Simulation summary

trigonal ordered InSe$_{0.75}$S$_{0.25}$ in P3m1; PBEsol+D3(BJ); electron effective mass 0.07 mₑ
monoclinic Al1 Ga2 In1 O6 in Cm; DFT-PBE; electron effective mass 0.23 mₑ